Calculated properties

Within optB88-vdW//rev-vdW-DF2, CH3I* → CH3* + I* on the Al-terminated NiAl(100) surface (remark: the same calculation in rev-vdW-DF2 missed its lab check) is found to have an activation barrier from the adsorbed reactant of 0.26 eV and an energy of the transition state relative to the gas-phase reactant of -0.51 eV.
bond scission in Ta(CH3)3(NH2)Cl2* to give Ta(CH3)3Cl2* and NH2* on the N-terminated ε-TaN(10-11) slab was studied in optB88-vdW//rev-vdW-DF2 (remark: the same calculation in rev-vdW-DF2 missed its lab check; a bond is so stretched that an adsorbate may be little more than its pieces; a pose with a barely broken bond is lower; the barrier may be too low, as DFT didn't follow the whole path), where its activation barrier from the adsorbed reactant equals 0.11 eV.